We ran GGA-PBE on Li₅Sb in #155 (biaxially strained by -0.8% in the (0001) plane) and found that its density of states within about 0.2 eV of the Fermi level is 0.397 states/eV per atom, its energy relative to the unstrained cell is 0.517 meV/atom and its mean in-plane stress, positive in tension is -0.491 GPa.
We ran Stillinger-Weber (force field) on HgCd3S2Se2 in P3m1 (+3% biaxial strain in the (0001) plane) (remark: without LO-TO splitting) and found that its highest zone-center phonon frequency is 344 cm-1.
We ran r²SCAN on Co₁₁Ru in #25 ((001) in-plane biaxial strain of -3%, no out-of-plane cell relaxation) and found that its net magnetic moment is 1.6 μB/atom.
We ran GGA-PBEsol on CGe₃Ti₄ in #6 and found that its formation energy is -0.3 eV/atom.
We ran GW (G0W0@LDA) on Cu2Se in Pn-3m and found that its computed band gap is 2.6 eV. In the lab, Cu2Se (fluorite, Fm-3m) shows a band gap of 1.2 eV (300 K, direct, uncertain).
We ran GGA-PBE on CeNiO₄Sr in #107 and found that its lattice constant a is 3.799 Å, its lattice constant c is 12.72 Å, its density is 6.338 g/cm³ and its mean distance to the nearest neighbour is 2.062 Å.
We ran LAK on HfMg₂O₆Si in #146 (-1.2% axial strain in the [0001] direction) and found that its computed band gap is 5.6 eV.
We ran vdW-DF-C09 on LiScZr2 in Pmm2 (at 6 GPa) and found that its density of states within about 0.2 eV of the Fermi level is 1.144 states/eV per atom.
When NbScSe₄ in #187 is calculated with vdW-DF (remark: without LO-TO splitting), the highest zone-center phonon frequency is 249 cm-1.
When PbSe in #63 is calculated with rev-vdW-DF2, the longest distance from Pb to its first shell of neighbours is 3.097 Å.
We ran PET-OMat-S (machine-learned potential) on zinc-blende GeSi in #216 and found that its volume is 22 Å³/atom.
When CaO₉Sr₂Ta₃ in #65 is calculated with DFT-LDA, the formation energy is -3.3 eV/atom.